Calculated properties

At the PBEsol with a finer k-mesh on r2SCAN+rVV10 geometries level, a shorted capacitor of polar (Pca21) HfO2 (111) between Ru(0001) electrodes (6 cation planes thick, hcp Ru strained to fit the film, abrupt single-domain model, polarization counted from cubic fluorite, with 1 O removed for each outermost cation at its top interface, at the bottom electrode) (remark: the same calculation in r2SCAN+rVV10 missed its lab check; includes any change in the interface's bonding) shows an n-type Schottky barrier for P away from the electrode relative to P toward it of -0.30 eV. At the r2SCAN with half a core hole level, an O atom (neighbours Ga at 1.85 Å (which has 5 O), Ga at 1.90 Å (3 O), Zn at 1.97 Å (5 O); 3.24 Å from the defect) at an O vacancy (charge 0; the missing O was bonded to 3 Ga; nearest metals Ga at 1.5 Å, Ga at 1.7 Å, Ga at 2.9 Å, Ga at 3.0 Å and Zn at 3.5 Å) in a-GaZnO (Ga:Zn = 5:1) (1 eV broadening, energy scale calibrated to ZnO's measured peak) (remark: such values missed their lab check; a learned potential made the glass) shows an oxygen K-edge photoabsorption onset (defined by σ reaching 0.25 Mb) of 532.26 eV, an O K-edge absorption centroid position in the 528–548 eV window of 539.22 eV, an energy of the 1st of 3 peaks in the oxygen K-edge X-ray absorption spectrum of 534.7 eV, an O K-edge photoabsorption peak location (no. 2 of 3) of 538.8 eV and an O K-edge absorption peak energy (3rd of 3 peaks) of 546.5 eV. At the r2SCAN + T-matrix and Boltzmann transport level, a substitutional hydrogen impurity at the oxygen site in sapphire (aluminum(III) oxide) (charge -2, 1 unpaired electron, H relaxed off the site, like an interstitial beside a vacancy, no free-carrier scattering, 1e20 defects/cm³) (remark: this method missed its lab check on dopants that give free carriers; the defect's scattering is probably a little low; leaves out scattering by the defect's spin or reorientation) shows an average phonon-defect scattering rate at 2 THz due to force-constant changes only of 5.5 ns⁻¹, an average phonon-defect scattering rate at 3 THz due to force-constant changes only of 80 ns⁻¹, an average phonon-defect scattering rate at 4 THz due to force-constant changes only of 240 ns⁻¹, an average phonon-defect scattering rate at 6 THz due to force-constant changes only of 230 ns⁻¹, an average phonon-defect scattering rate at 8 THz due to force-constant changes only of 180 ns⁻¹ and an average phonon-defect scattering rate at 12 THz due to force-constant changes only of 210 ns⁻¹. According to rev-vdW-DF2, the band of the antisymmetric W-O stretch of O bonded to Mo and two W (one mode per cell) at the reacting site after the step MoO2Cl2 → MoO2Cl* + Cl* on pristine W(110) (1.1 nm² cell) (remark: not checked against measurements; the product may have lower forms) has an integrated IR absorption intensity per cell, polarised along the surface normal of 0.9 km/mol.